First-principles data

formula & system & theory & remark & result \\
\hline
MoCl₄* + Si* → MoCl₃* + SiCl* on Mo(110) & - & rev-vdW-DF2 & this method puts whole depositions too far uphill & reaction energy at infinite separation of the adsorbed species 1.09 eV \\
model SiOCH: methylated a-SiO₂, 2.8 Si-CH₃ nm⁻², 1.4 OH nm⁻² & reaction O-H* + Ru(dmpd)2 → O-Ru(dmpd)* + Hdmpd (Ru(dmpd)2 = bis(2,4-dimethylpentadienyl)ruthenium) at a full inhibitor layer of acetic acid (bound by AcOH + OH* → C2H3O2* + H2O; 0.7 per nm²), simulation cell cross-section 1.45 nm² & HSE06-D3(BJ)//r2SCAN+rVV10 & not checked against measurements; one patch of a glass that a learned potential made; the slab may have a lower form & adsorbed-product state energy with respect to the isolated reactants 1.84 eV; E(separated products) − E(separated reactants) 1.53 eV \\
dissociation of adsorbed SiClI into SiI* and Cl* on Si-terminated C54 TiSi₂(111) & - & optB88-vdW//rev-vdW-DF2 & not checked against measurements & reaction energy at infinite separation of the adsorbed species 0.18 eV \\
CH₃NH(ads) → CH₂NH(ads) + H(ads) on Si-terminated NiSi₂(111) & - & rev-vdW-DF2 & not checked against measurements & reaction energy at infinite separation of the adsorbed species 0.64 eV \\